Calculated properties

Compound & Symmetry & Case & Theory & Remark & Isotropic component of the silver-107 hyperfine tensor [MHz] & b(¹⁰⁷Ag) (A∥ = a + 2b) [MHz] \\
\hline
wurtzite ZnO & P63mc & Ag on Zn's site next to N on O's site, charge 0, spin 1, about C1 symmetry, nucleus: Ag with 1 N at 2.02 Å and 3 O at 2.15 to 2.25 Å, part of the defect, 2.02 Å from the atom with the most spin & r2SCAN on HSE06 geometries & transition-metal guests' couplings missed their lab check; the ground state is unsure; rough, as it's sensitive to the k-mesh; the orbital term is left out, and may be large & 0.64 & -16.6 \\